First-principles data

Crystal & Space group & Theory & Result \\
\hline
Y2MnSi2 & C2/m & DFT (r2SCAN) & ρλ along the worst axis 330 ×10⁻¹⁶ Ω m² \\
TiMnCu4Zn2 & P4/mmm & DFT (r2SCAN) & ρλ along the worst axis 25.8 ×10⁻¹⁶ Ω m² \\
V$_3$Ru$_2$Pt$_3$ & Immm, No. 71 & DFT (r2SCAN) & ρλ along the worst axis 29.5 ×10⁻¹⁶ Ω m² \\
La$_4$Y$_3$ScSe$_8$ & R$\bar{3}$m, No. 166 & r2SCAN+rVV10 & ρλ along the worst axis 15.3 ×10⁻¹⁶ Ω m² \\
CaYIr$_6$B$_4$ & Pmmm, No. 47 & DFT (r2SCAN) & ρλ along the worst axis 25.5 ×10⁻¹⁶ Ω m²; spin polarization P of the electric current 9 % \\
FeCo$_2$Pt & I$\bar{4}$m2, No. 119 & DFT (r2SCAN) & ρλ along the worst axis 10.6 ×10⁻¹⁶ Ω m²; spin polarization P of the electric current 48 % \\
Ta$_3$Nb$_4$W$_4$ & C2/m, No. 12 & DFT (r2SCAN) & ρλ along the worst axis 8.39 ×10⁻¹⁶ Ω m² \\
Pd14AgTe & Amm2 & DFT (r2SCAN) & ρλ along the worst axis 18.7 ×10⁻¹⁶ Ω m²; spin polarization P of the electric current -9 % \\
YInGaSn & Pmmm, No. 47 & DFT (r2SCAN) & ρλ along the worst axis 15.9 ×10⁻¹⁶ Ω m² \\
ZrMoGe & Pnma, No. 62 & DFT (r2SCAN) & ρλ along the worst axis 30.6 ×10⁻¹⁶ Ω m² \\
La$_6$In$_2$Ga & P$\bar{6}$2m, No. 189 & DFT (r2SCAN) & ρλ along the worst axis 52.0 ×10⁻¹⁶ Ω m²; spin polarization P of the electric current 68 % \\
La2Au6Si3 & P-62m & DFT (r2SCAN) & ρλ along the worst axis 27.4 ×10⁻¹⁶ Ω m² \\